vdW-DF-C09 run on Fe4Pt3Pd2 (C2/m), (001) surface, 23.0 Å film finished: net magnetic moment = 1.56 μB per atom
r²SCAN run on MnIr11Sn12 (P-31m, No. 162) finished: lattice constant a = 6.972 Å, lattice constant c = 11.18 Å
GGA-PBEsol run on CoO2, cobalt-site nickel (NiCo) in a sheet, substituted fraction x = 1/12 finished: substitution energy = 0.56 eV
HSE run on CsLi2Br3 (P-4m2, No. 115), bromine-site iodine (IBr) (4-fold site), substituted fraction x = 1/24 finished: theoretical widest gap near the Fermi level = 5.546 eV, theoretical gap between filled and empty levels = 5.546 eV
HSE run on NaHgPS4 (I-4), (100) surface, 12.7 Å film (remark: doubtful: the cells may differ in a second way, such as a distortion that only some of them made, so their differences needn't come from the stated change) finished: theoretical smallest direct gap = 3.375 eV
HSE run on MgCdZn4O6 (Pm, No. 6), neutral oxygen vacancy defect (VO) (site 4 of 6), 24-atom simulation cell, with respect to the elemental phases finished: formation energy = 2.64 eV
r²SCAN run on Li3Ag2Cu (Amm2) finished: density of states within about 0.4 eV of the Fermi level = 0.293 states/eV per atom
r²SCAN+D3(BJ)-ATM run on Mg3WRh4 (I4/mmm), (100) surface, 8.7 Å film finished: density of states within about 0.2 eV of the Fermi level = 0.459 states/eV per atom
HSE run on CsLiTiF6 (P312), (11-20) surface, 5.3 Å film finished: theoretical smallest direct gap = 7.177 eV
SevenNet-l3i5 (machine-learned potential) run on Ni12In2AlGa (I4/mmm, No. 139) finished: volume = 12.2 Å³ per atom
GGA-PBEsol run on Pd2Au2Al(101) (I4/mmm, No. 139), 8.6 Å thin film finished: surface energy = 1.66 J/m²
HISS run on MnSe2O5 (C2/c), (001) surface, 7.6 Å film finished: largest spin moment on one atom = 4.470 μB